First-principles data

CuGdO3 in Pnma (at 300 kelvin) was studied in DFT (r2SCAN), where its median speed (heat carriers along the worst direction) equals 1.9 km/s and its median lifetime (heat carriers along the worst direction) equals 21 ps.